Relaxed structures from a DFT study of interstitial N near the interface of SiO2 on Si3N4

They can include metastable forms and reference structures, such as a clean host or a free molecule. Learned potentials proposed many of the starting structures, and made any amorphous part.

A periodic cell (H22N163O150Si194, charge -3), relaxed in HSE06:
529
Lattice="11.3 11.3 0 -11.3 11.3 0 0.0291 0.0511 25.4063" pbc="T T T"
Si -4.475 8.615 0.245
O -5.007 10.143 0.154
O 6.296 10.137 0.162
Si -1.724 14.216 0.16
Si 6.873 8.619 0.277
Si -8.084 9.749 0.324
Si 3.191 9.739 0.302
O 10.486 10.611 0.343
N 1.778 17.791 0.343
O -2.282 5.829 0.411
N 1.771 6.473 0.369
O -0.992 10.602 0.378
N -0.592 19.192 0.442
N -0.604 7.862 0.464
O -2.447 17.328 0.539
Si -1.693 2.236 0.714
N -7.124 8.378 0.821
N 4.179 8.401 0.834
O -0.251 14.566 0.842
O 4.955 17.232 0.783
O 4.902 5.986 0.935
N 1.648 9.275 0.856
Si 0.922 13.432 0.927
N 1.667 20.588 0.878
O -0.244 2.937 0.952
Si 1.13 2.021 1.077
N -7.527 11.16 1.104
N 3.762 11.156 1.072
Si 6.058 16.096 1.084
Si -5.271 16.156 1.239
N -3.02 3.086 1.305
Si 5.486 10.911 1.285
Si -5.774 10.953 1.291
Si 3.38 15.085 1.256
Si 3.442 3.832 1.379
Si -1.306 6.611 1.432
N -2.895 14.259 1.392
O 2.408 13.815 1.512
Si -1.321 17.987 1.475
N 6.24 12.343 1.619
N -5.058 12.405 1.572
O 2.517 2.543 1.718
N 5.008 14.799 1.691
N -4.701 7.953 1.833
N -6.271 14.854 1.837
N 6.623 7.972 1.875
Si 10.599 11.129 1.906
N 9.233 12.165 1.861
N -0.109 5.513 2.029
Si 1.503 6.148 1.991
Si -0.909 11.131 1.951
N -0.122 16.895 2.045
Si 1.511 17.446 1.958
N 0.397 12.333 2.14
Si -3.469 12.774 2.123
Si 7.741 12.898 2.092
N 0.649 0.889 2.236
N 2.678 16.239 2.303
N 2.666 4.965 2.371
N -4.247 5.273 2.435
Si -6.278 8.44 2.376
Si 5.021 8.437 2.395
N -2.41 11.595 2.442
N -4.207 16.566 2.532
Si 1.272 9.211 2.553
Si 1.305 20.506 2.573
Si -5.758 13.462 2.733
Si 5.47 13.471 2.701
Si -3.303 3.898 2.8
N -6.093 10.074 2.803
N 5.177 10.081 2.811
Si -3.269 15.133 2.815
Si -3.939 6.915 2.949
N -2.184 7.08 2.909
N -0.3 9.785 2.854
Si -7.537 11.035 2.89
Si 3.722 11.044 2.86
N -0.321 21.075 2.869
Si -3.905 18.219 3.002
N -2.16 18.46 2.98
H -1.027 20.358 2.99
N 1.468 7.559 3.088
H -1.021 9.111 3.072
N 1.491 18.861 3.078
N -4.234 13.828 3.437
N 7.026 13.86 3.411
Si -0.346 4.622 3.471
H 3.608 6.917 3.492
N -8.92 10.198 3.515
N 2.346 10.225 3.474
Si -0.346 15.953 3.459
H 3.569 18.266 3.484
N -6.997 12.571 3.648
N 4.251 12.591 3.604
N -1.842 3.852 3.74
N -6.911 7.512 3.693
N 4.391 7.511 3.716
N 0.851 14.765 3.736
Si 0.692 1.697 3.844
N 0.842 3.428 3.775
H -1.644 12.473 3.789
Si 0.592 13.044 3.774
N -1.826 15.214 3.753
Si 2.356 15.556 3.828
Si 2.345 4.245 3.879
H -1.588 1.873 4.109
N -0.853 1.283 4.463
Si -1.672 6.715 4.539
N -0.904 12.659 4.498
N -4.497 7.368 4.582
N 6.814 7.38 4.626
Si -1.653 18.016 4.597
N -0.162 6.004 4.657
Si 1.322 6.931 4.728
N 2.421 16.988 4.707
N -0.137 17.321 4.68
Si 1.337 18.232 4.717
N 2.388 5.675 4.757
N -9.354 12.447 4.914
N 1.885 12.468 4.852
N 3.398 3.529 5.02
N 3.4 14.833 4.981
N -2.882 5.551 5.135
Si -9.415 10.722 5.097
Si 1.843 10.744 5.061
Si -7.781 13.164 5.103
Si 3.455 13.169 5.073
Si -6.079 7.208 5.154
Si 5.229 7.215 5.18
H -3.884 13.754 5.185
H 7.392 13.762 5.202
N -2.851 16.857 5.203
Si -2.292 4.016 5.457
Si -2.265 15.293 5.452
N 0.304 10.395 5.682
N 0.318 21.716 5.681
Si -1.027 11.626 5.782
Si 10.271 11.606 5.789
Si -3.538 6.85 5.924
N -2.061 7.779 5.85
Si 3.287 16.291 5.941
N -2.052 19.085 5.9
Si 3.292 4.994 5.974
N 4.848 5.673 6.04
N -3.269 14.022 5.971
N 8.046 14.001 5.958
N 4.848 16.966 6.017
Si -3.528 18.148 5.967
N 1.834 7.701 6.224
N -8.243 10.146 6.247
N 3.042 10.151 6.2
N 1.855 19.003 6.21
N -2.385 10.685 6.284
N 8.908 10.683 6.287
H -0.401 16.218 6.341
H -0.469 4.986 6.36
H -5.758 10.668 6.424
H 5.531 10.684 6.392
N -6.25 8.275 6.553
N 5.037 8.29 6.569
N 4.137 12.833 6.65
N -1.09 15.536 6.635
N -1.138 4.283 6.651
N -7.133 12.835 6.689
Si -7.957 8.525 6.796
Si 3.325 8.539 6.793
Si -2.021 9.089 6.891
Si 4.252 11.133 6.934
Si -2.024 20.391 6.923
Si -7.029 11.133 6.969
N -0.58 0.851 7.326
N -0.574 12.147 7.327
N 2.267 5.171 7.387
N -4.319 6.553 7.399
Si 0.339 10.63 7.376
N 2.257 16.467 7.355
Si -5.527 16.576 7.448
Si 5.772 16.569 7.423
N -4.329 17.867 7.434
Si 0.348 21.942 7.384
Si 7.451 13.787 7.547
Si -3.844 13.794 7.55
N 6.046 14.839 7.634
Si 1.818 6.794 7.747
N -3.625 9.163 7.736
Si -3.333 10.898 7.741
Si 7.96 10.902 7.748
N -5.252 14.85 7.674
Si 1.82 18.092 7.731
Si -4.99 8.137 7.843
N 7.667 9.175 7.756
Si 6.297 8.149 7.863
N -4.519 12.171 7.921
N 6.775 12.169 7.902
N -0.558 9.278 7.96
N -0.552 20.598 7.968
N -9.678 11.512 8.148
N 1.621 11.494 8.137
Si -6.633 13.845 8.089
Si 4.655 13.836 8.051
Si -1.058 3.789 8.245
Si -1.047 15.078 8.236
N 0.576 3.155 8.283
N 3.149 7.697 8.328
N 0.584 14.441 8.299
N 3.157 18.986 8.322
Si 0.521 1.492 8.419
Si 0.528 12.779 8.423
N -2.39 2.714 8.51
N -2.383 14.012 8.517
Si 1.949 4.062 8.637
Si 1.949 15.363 8.619
N -7.095 10.843 8.697
N 4.201 10.834 8.666
N 4.888 16.835 8.842
N 4.876 5.545 8.861
N -8.045 14.383 8.884
N 3.257 14.386 8.852
N 0.58 18.256 8.935
N 0.576 6.948 8.951
N -2.437 11.158 9.182
N 8.85 11.174 9.19
Si -5.646 11.668 9.231
Si 5.641 11.66 9.212
Si 0.234 8.605 9.303
Si 0.242 19.906 9.301
Si 4.28 7.023 9.444
Si -8.711 10.97 9.431
Si 2.586 10.964 9.422
Si 4.289 18.309 9.432
N -5.694 8.141 9.454
N 5.593 8.158 9.475
N -1.083 4.852 9.592
Si -1.898 12.75 9.584
Si 9.396 12.76 9.589
N -1.079 16.161 9.571
H -6.049 16.292 9.621
H 5.243 16.264 9.598
N -6.218 13.152 9.71
N 5.077 13.15 9.672
N 1.691 9.541 9.859
N 1.694 20.849 9.865
N -0.223 1.259 9.976
N -0.218 12.544 9.982
H -1.945 4.864 10.115
H -1.929 16.139 10.113
N 1.71 16.137 10.15
N 1.703 4.826 10.171
Si 0.243 5.737 10.207
Si 0.245 17.04 10.193
N -4.845 10.641 10.29
N 6.442 10.658 10.298
Si -7.742 13.594 10.415
Si 3.556 13.596 10.385
Si -3.261 11.171 10.668
Si 8.028 11.187 10.681
N -8.899 12.293 10.669
N 2.406 12.29 10.651
Si -5.439 9.131 10.831
N -0.385 8.68 10.9
Si 5.859 9.144 10.853
N -0.388 19.982 10.892
N 3.866 6.487 11.039
H -2.49 7.046 11.044
N -2.868 12.862 10.982
N 8.438 12.879 10.992
N 3.864 17.786 11.022
H -2.492 18.342 11.016
Si 2.929 5.019 11.348
Si 2.927 16.317 11.339
Si 0.651 0.849 11.371
Si 0.647 12.139 11.385
Si 1.193 9.199 11.461
Si 1.183 20.504 11.464
N -7.625 14.775 11.706
N 3.697 14.783 11.66
N -0.131 6.244 11.846
Si -1.315 7.539 11.775
N -0.13 17.551 11.829
Si -1.324 18.836 11.758
O -4.26 8.726 11.907
O 7.054 8.734 11.907
N -6.831 9.163 11.9
N 4.473 9.163 11.932
N -2.604 10.731 12.213
N 8.708 10.746 12.218
Si -7.528 7.623 12.306
Si 3.777 7.623 12.329
N -10.344 10.669 12.274
N 0.998 10.658 12.277
N 2.046 7.99 12.382
N 2.048 19.305 12.387
Si -2.221 12.438 12.488
Si 9.096 12.45 12.492
N -0.503 1.584 12.596
N -0.532 12.822 12.61
O 2.235 5.402 12.776
O 2.231 16.711 12.766
Si 1.162 6.606 12.934
O -5.675 16.03 12.934
O 5.654 16.028 12.884
Si 1.154 17.912 12.932
Si -3.867 9.92 12.984
Si 7.463 9.904 13.006
N -5.21 11.05 13.018
N 6.112 11.027 13.038
Si -6.759 14.834 13.245
Si 4.577 14.812 13.191
N -1.669 8.16 13.327
Si -6.682 10.224 13.302
Si 4.627 10.23 13.335
N -1.706 19.474 13.295
H -1.115 8.986 13.522
O -8.021 11.115 13.506
O 3.292 11.133 13.537
O 5.482 13.522 13.492
H -1.108 20.262 13.514
O -5.889 13.531 13.579
N -6.614 7.034 13.722
O -3.256 12.915 13.669
O 8.076 12.9 13.691
N 4.677 7.037 13.757
Si -9.581 10.741 13.794
Si 1.736 10.717 13.812
Si -5.266 5.942 13.884
O -3.82 6.741 13.878
Si -4.789 12.432 13.943
Si 6.535 12.417 13.944
Si -5.267 17.246 13.926
O -3.826 18.04 13.891
O 1.312 14.166 13.998
Si 0.131 1.886 14.132
O 1.183 3.102 14.195
Si 0.125 13.101 14.15
O 0.881 6.865 14.52
Si -2.878 7.935 14.517
O 3.656 14.972 14.523
O 0.816 18.228 14.488
Si -2.861 19.22 14.535
O 3.605 3.752 14.595
N -3.724 9.431 14.63
O -10.338 11.883 14.61
O 1.645 9.366 14.658
N 7.588 9.423 14.658
O 0.857 11.737 14.657
O 1.53 20.729 14.673
N -6.436 9.52 14.873
N 4.867 9.527 14.911
O -1.031 2.148 15.198
Si -6.761 7.888 15.22
O -0.979 13.464 15.248
O -5.079 5.135 15.287
Si 4.564 7.893 15.259
Si 2.248 14.574 15.292
O -5.078 16.44 15.329
Si 2.254 3.318 15.407
Si 1.597 7.987 15.473
O -4.904 11.819 15.451
O 6.398 11.818 15.461
Si 1.547 19.317 15.457
Si -5.008 10.18 15.608
Si 6.303 10.177 15.642
O 3.068 18.907 15.773
O 3.108 7.569 15.865
O -2.117 19.033 15.938
O -2.18 7.76 15.959
O 1.503 15.744 16.055
O -8.846 13.213 16.229
O 2.401 13.168 16.193
O -5.654 7.357 16.307
O 5.726 7.391 16.301
O 1.539 4.381 16.453
Si -4.955 5.925 16.689
Si -4.864 17.261 16.711
Si -1.035 1.98 16.799
O -0.78 5.788 16.801
O -0.638 17.111 16.764
O 0.861 8.225 16.877
Si -0.867 13.363 16.874
O 0.906 19.585 16.903
Si -1.988 6.772 17.222
O -5.141 9.953 17.206
O 8.791 12.808 17.177
Si -1.858 18.04 17.215
O 0.134 0.988 17.27
O -3.458 6.071 17.299
O 6.169 9.957 17.252
O 0.116 12.139 17.266
Si 1.723 12.174 17.336
O -3.357 17.357 17.274
Si 0.217 4.667 17.396
O -9.26 10.632 17.412
Si -9.558 12.235 17.357
O -2.346 13.077 17.393
O -0.719 3.37 17.514
O 2.022 10.538 17.48
O -0.169 14.619 17.485
Si 0.499 16.116 17.477
O 5.523 16.355 17.723
O -5.736 16.488 17.784
Si 1.249 9.24 18.103
Si 1.355 20.607 18.092
O 1.933 16.628 18.24
O 4.77 14 18.387
O -6.632 14.181 18.376
O -1.609 7.455 18.647
Si -5.385 10.79 18.584
O -4.29 11.936 18.633
Si 8.016 13.047 18.567
O 7.332 14.512 18.606
O -1.568 18.875 18.583
Si 5.886 10.723 18.665
O -6.808 11.547 18.743
O 6.893 11.95 18.728
O 2.327 12.819 18.691
O -8.987 12.888 18.723
Si -3.244 13.146 18.718
O -4.05 14.541 18.667
Si 5.843 15.154 18.737
O -0.182 9.638 18.757
Si -5.476 15.253 18.779
O -0.051 20.989 18.808
O 0.58 5.073 18.901
O 4.439 11.407 18.872
Si -7.424 12.993 19.129
O -0.207 16.383 19.127
O 2.409 19.909 19.123
O 2.123 8.375 19.192
Si 3.861 12.902 19.159
Si -1.306 8.783 19.557
Si -1.213 20.116 19.554
O 9.093 12.758 19.725
Si 1.247 16.541 19.73
O -2.747 9.467 19.758
O 8.667 9.55 19.821
O -5.271 9.771 19.843
O 6.134 9.757 19.946
O -2.379 12.871 20.032
O -5.601 15.927 20.221
O 5.767 15.872 20.171
O 4.115 18.027 20.222
O 3.849 6.565 20.255
Si 2.762 18.929 20.389
Si 0.736 4.956 20.505
Si 2.512 7.46 20.489
O 1.859 15.238 20.484
O 1.559 17.883 20.616
O 1.842 3.801 20.731
O -7.357 13.431 20.681
O 3.879 13.432 20.679
Si -3.97 9.699 20.811
O 1.314 6.424 20.917
Si 7.459 9.76 20.891
Si 4.843 5.616 21.142
O -0.704 8.646 21.069
Si 4.891 16.88 21.086
O -0.616 20.021 21.077
O -0.646 4.525 21.3
Si 9.004 12.244 21.257
Si 3.011 14.606 21.397
Si 3.14 3.248 21.526
O -3.751 11.119 21.54
O 7.717 11.261 21.521
Si -2.48 12.15 21.478
O -2.29 15.708 21.542
O -1.163 11.208 21.611
O 10.289 11.347 21.62
O 2.865 8.446 21.731
O -8.316 8.543 21.722
O -4.091 8.534 21.923
O 3.916 15.869 21.885
O 3.967 4.553 22.01
O 5.79 6.525 22.048
O 8.978 13.668 22.039
O -5.434 6.307 22.117
O 7.343 8.633 22.053
Si -0.414 21.239 22.147
Si -0.501 9.866 22.16
O 1.074 10.212 22.369
O -10.144 10.277 22.38
Si -1.265 3.529 22.471
O -2.596 13.233 22.626
Si -1.837 14.738 22.627
O 2.392 13.856 22.656
O -0.25 14.218 22.712
O -8.649 13.75 22.819
Si -4.49 7.318 22.92
Si 6.857 7.333 22.941
O -0.016 2.684 23.024
Si -9.068 9.225 22.968
Si 2.161 9.187 22.971
O -3.171 6.49 23.369
O -3.217 17.704 23.433
O -1.162 9.377 23.544
Si 1.115 14.352 23.496
O -1.142 20.778 23.512
Si 1.41 2.94 23.697
O -2.005 4.288 23.699
O 1.351 16.003 23.718
O 1.461 4.615 23.773
O 1.275 8.105 23.799
O 1.301 19.472 23.79
O 3.626 17.869 23.997
O 3.684 6.535 24.062
O 3.194 9.824 24.058
O -8.064 9.856 24.082
N -2.081 15.308 24.278
N -5.233 7.78 24.391
N 6.113 7.768 24.442
Si -2.974 5.327 24.482
Si 2.476 16.815 24.542
Si 2.538 5.503 24.621
Si -3.05 16.62 24.635
O 1.197 13.28 24.745
H 9.514 13.095 24.752
O 1.501 1.893 24.929
O -4.4 4.751 25.047
Si -6.645 7.17 25.129
Si -1.404 9.256 25.132
H -1.613 12.888 25.074
O 3.319 15.564 25.131
Si -1.345 20.588 25.096
O 3.34 4.234 25.236
Si 4.698 7.173 25.191
O -4.51 16.112 25.198
O -2.905 8.777 25.326
Si 1.044 7.986 25.388
O 8.433 8.933 25.367
Si 1.066 19.308 25.379
